Computed values

| formula | symmetry | system | method | remark | surface energy per unit area [J/m^2] |
|---|---|---|---|---|---|
| tetragonal (SF3)(BF4) | I-4, No. 82 | (001) surface plane | r²SCAN+rVV10 | perhaps lowered by a distortion | 0.11 |
| triclinic Cs4Te3SeS2(-211) surface | P1, No. 1 | - | r²SCAN+rVV10 | - | 0.30 |